* GeS2 (I-42d, tetragonal), -1.2% biaxial strain in the (110) plane: PBEsol lowest optical phonon at the zone centre (negative if imaginary) 88.49 cm⁻¹
* CsRb3K2Tl2Te4 (Pm, monoclinic): PBEsol lowest optical phonon at the zone centre (negative if imaginary) 15.88 cm⁻¹, mean electronic relative permittivity 4.997, long-wavelength refractive index (mean over directions) 2.235
* Pt5Au (P4/mmm, tetragonal), -1.2% biaxial strain in the (001) plane: r²SCAN lowest optical phonon at the zone centre (negative if imaginary) 38.35 cm⁻¹
* Fr6H2BrCl3 (Cm, monoclinic), -3% biaxial strain in the (100) plane: r²SCAN lowest optical phonon at the zone centre (negative if imaginary) 19.87 cm⁻¹, mean electronic relative permittivity 2.668, long-wavelength refractive index (mean over directions) 1.633
* Na2Li4PSb (Pmm2, orthorhombic): HSE06 lowest optical phonon at the zone centre (negative if imaginary) 79.91 cm⁻¹
* Bi3O4Cl (P4/mmm): r²SCAN lowest optical phonon at the zone centre (negative if imaginary) 53.99 cm⁻¹, mean electronic relative permittivity 5.675, long-wavelength refractive index (mean over directions) 2.382
* KInC2O6 (R-3, rhombohedral): PBEsol lowest optical phonon at the zone centre (negative if imaginary) 105.0 cm⁻¹, mean electronic relative permittivity 2.793, long-wavelength refractive index (mean over directions) 1.671, birefringence (extraordinary less ordinary index) -0.257
* NaCuC2 (P4/mmm, tetragonal), -1% uniaxial strain along [100]: r²SCAN lowest optical phonon at the zone centre (negative if imaginary) 99.10 cm⁻¹
* Ag2ZnSe4 (I41/a, tetragonal): HSE06 lowest optical phonon at the zone centre (negative if imaginary) -36.26 cm⁻¹
* In3Ga2N5 (Imm2, orthorhombic): PBEsol lowest optical phonon at the zone centre (negative if imaginary) 81.05 cm⁻¹, mean lattice thermal conductivity at 300 K 57.62 W/(m K), mean lattice thermal conductivity at 300 K with a single isotope of each element 59.81 W/(m K)
* Lu2BiSbO6 (R3, rhombohedral): PBEsol lowest optical phonon at the zone centre (negative if imaginary) 72.97 cm⁻¹, mean electronic relative permittivity 5.095, long-wavelength refractive index (mean over directions) 2.257, birefringence (extraordinary less ordinary index) -0.054
* CuGaGe2O6 (R3, rhombohedral), on the lattice of CuGaSn2O6: r²SCAN lowest optical phonon at the zone centre (negative if imaginary) 86.15 cm⁻¹